Task: estimate the hybrid DFT (HSE06) result for Cd4SeTe3 (space group Cc).
Answer: calculated band gap 1.43 eV